With r2SCAN+D3(BJ)-ATM, we obtain for H2I4KRb (I422) an orientationally averaged electronic relative permittivity ε_r,∞ of 3.329, a directionally averaged long-wavelength refractive index of 1.825 and a signed birefringence (n_ε − n_ω) of -0.260.